DFT results

When the reaction O-H* + CoCp2 → O-Co(C5H5)* + CpH (CoCp2 = bis(cyclopentadienyl)cobalt) at a full inhibitor layer of bis(dimethylamino)dimethylsilane (bound by SiMe2(NMe2)2 + H* → SiC4H12N* + C2H7N; 0.7 per nm²) on methylated amorphous SiO2 with 2.8 Si-CH3/nm² and 1.4 OH/nm² (model of SiOCH) (at a gas pressure of 10 Pa, in a 1.45 nm² simulation cell) is calculated with transition-state theory on r2SCAN+rVV10 (remark: not checked against measurements; from a constrained structure, not a true saddle; one patch of a glass that a learned potential made; the slab may have a lower form; with estimated vibrations), the Arrhenius parameter Ea for the rate constant from the adsorbed state at 250 °C is 1.73 eV, the log10 of the prefactor of the reaction from the adsorbed state in s⁻¹ at 250 °C is 12.1, the log10[k(250 °C)/s⁻¹] for the adsorbed precursor state reacting is -4.6, the log10(k_−1/s⁻¹) for the reverse step at 250 °C is 5.9 and the log10 of the reactive sticking coefficient at 250 °C is -16.0.